First-principles data

According to r²SCAN+U, orthorhombic BiCsFe2O5 in Pmc2_1, #26 has a maximum magnetic moment on an individual atom of 3.68 μB, a spontaneous magnetization of 0.00 T and an energy of the lowest non-ferromagnetic order relative to the ferromagnetic state of -263 meV per magnetic atom.